At the PBEsol level, rhombohedral AlSc<sub>3</sub>Mg<sub>2</sub>O<sub>8</sub> (R-3m, No. 166) shows a transverse wave speed c<sub>T</sub> in a polycrystalline solid of 4.708 km s⁻¹ and a Debye temperature derived from elastic moduli of 696.8 K.

At the PET-OMat-S (machine-learned potential) level, Mg2Ag2Ga2SeS5 (P1) shows a transverse wave speed c<sub>T</sub> in a polycrystalline solid of 2.212 km s⁻¹ and a Debye temperature derived from elastic moduli of 259.7 K.

At the PBEsol level, RuPtCoNi5 (P4/mmm) shows a transverse wave speed c<sub>T</sub> in a polycrystalline solid of 3.082 km s⁻¹ and a Debye temperature derived from elastic moduli of 455.2 K.

According to r2SCAN, Y2Au2SO3 (Pm) has a transverse wave speed c<sub>T</sub> in a polycrystalline solid of 1.585 km s⁻¹ and a Debye temperature derived from elastic moduli of 202.4 K.

At the PET-OMAD-S (machine-learned potential) level, tetragonal AuZn<sub>5</sub>Pt<sub>2</sub> (I4/mmm, No. 139) shows a transverse wave speed c<sub>T</sub> in a polycrystalline solid of 1.774 km s⁻¹ and a Debye temperature derived from elastic moduli of 244.6 K.

At the SG4 level, TaMoNb4W6 (I4/mmm) shows a transverse wave speed c<sub>T</sub> in a polycrystalline solid of 2.654 km s⁻¹ and a Debye temperature derived from elastic moduli of 348.8 K.

At the LDA+SOC level, tetragonal CdFrI<sub>2</sub>Cl (P4/mmm, No. 123) shows a transverse wave speed c<sub>T</sub> in a polycrystalline solid of 1.534 km s⁻¹ and a Debye temperature derived from elastic moduli of 156.0 K.

According to r2SCAN, triclinic InSnRbF<sub>6</sub> (P1, No. 1) (remark: doubtful) has a transverse wave speed c<sub>T</sub> in a polycrystalline solid of 1.570 km s⁻¹ and a Debye temperature derived from elastic moduli of 200.6 K.

According to PET-OMat-S (machine-learned potential), monoclinic PtNiNb (C2/c, No. 15) has a transverse wave speed c<sub>T</sub> in a polycrystalline solid of 2.553 km s⁻¹ and a Debye temperature derived from elastic moduli of 347.1 K.

According to HSE06, Ga4NP2Sb (Pmm2) has a transverse wave speed c<sub>T</sub> in a polycrystalline solid of 3.173 km s⁻¹ and a Debye temperature derived from elastic moduli of 389.6 K.

At the r2SCAN level, tetragonal BiIn<sub>2</sub>Sb (P-4m2, No. 115) shows a transverse wave speed c<sub>T</sub> in a polycrystalline solid of 1.748 km s⁻¹ and a Debye temperature derived from elastic moduli of 174.4 K.

At the PET-OMat-S+D3(BJ) (machine-learned potential) level, Cd2HgS2Se (P1) shows a transverse wave speed c<sub>T</sub> in a polycrystalline solid of 1.668 km s⁻¹ and a Debye temperature derived from elastic moduli of 194.9 K.

At the PBEsol level, orthorhombic HgCd<sub>2</sub>Mg<sub>2</sub>Te<sub>5</sub> (Imm2, No. 44) shows a transverse wave speed c<sub>T</sub> in a polycrystalline solid of 1.539 km s⁻¹ and a Debye temperature derived from elastic moduli of 159.2 K.

At the PBEsol level, Zn8S6TeSe (Pm) shows a transverse wave speed c<sub>T</sub> in a polycrystalline solid of 2.602 km s⁻¹ and a Debye temperature derived from elastic moduli of 316.3 K.

Experimentally, In (A6 (tetragonal), I4/mmm) has a transverse speed of sound of 710 m/s. Experimentally, In (I4/mmm) has a Debye temperature of 112 K (calorimetric, limit T to 0 K). At the PBEsol level, hcp In (starting from the Cmcm structure) shows a transverse wave speed c<sub>T</sub> in a polycrystalline solid of 0.655 km s⁻¹ and a Debye temperature derived from elastic moduli of 75.31 K.

At the PBEsol level, InGaAlBSb4 (I-4) shows a transverse wave speed c<sub>T</sub> in a polycrystalline solid of 2.459 km s⁻¹ and a Debye temperature derived from elastic moduli of 271.6 K.

At the PBEsol level, monoclinic AlInB<sub>2</sub>N<sub>4</sub> (Pm, No. 6) shows a transverse wave speed c<sub>T</sub> in a polycrystalline solid of 4.978 km s⁻¹ and a Debye temperature derived from elastic moduli of 794.0 K.

At the PBEsol level, rhombohedral AuSr<sub>2</sub>As (R3m, No. 160) shows a transverse wave speed c<sub>T</sub> in a polycrystalline solid of 1.609 km s⁻¹ and a Debye temperature derived from elastic moduli of 169.0 K.

According to PBEsol, rhombohedral FeMn<sub>3</sub>Hf<sub>2</sub> (R-3m, No. 166) has a transverse wave speed c<sub>T</sub> in a polycrystalline solid of 2.532 km s⁻¹ and a Debye temperature derived from elastic moduli of 355.0 K.

According to LDA, monoclinic Cd<sub>2</sub>KCsSPo<sub>2</sub> (Cm, No. 8) has a transverse wave speed c<sub>T</sub> in a polycrystalline solid of 1.161 km s⁻¹ and a Debye temperature derived from elastic moduli of 119.0 K.

At the SevenNet-l3i5 (machine-learned potential) level, monoclinic W<sub>3</sub>TaNb<sub>8</sub> (C2/m, No. 12) shows a transverse wave speed c<sub>T</sub> in a polycrystalline solid of 1.746 km s⁻¹ and a Debye temperature derived from elastic moduli of 225.6 K.

According to PBEsol, rhombohedral AlFeH<sub>6</sub> (R-3, No. 148) has a transverse wave speed c<sub>T</sub> in a polycrystalline solid of 3.114 km s⁻¹ and a Debye temperature derived from elastic moduli of 552.0 K.

At the HSE12 level, monoclinic Cs<sub>2</sub>TeBr<sub>3</sub>Cl<sub>3</sub> (Cm, No. 8) shows a transverse wave speed c<sub>T</sub> in a polycrystalline solid of 1.126 km s⁻¹ and a Debye temperature derived from elastic moduli of 112.0 K.

At the PBEsol level, orthorhombic CdSr<sub>2</sub>BaTe<sub>4</sub> (Cmmm, No. 65) shows a transverse wave speed c<sub>T</sub> in a polycrystalline solid of 1.764 km s⁻¹ and a Debye temperature derived from elastic moduli of 179.1 K.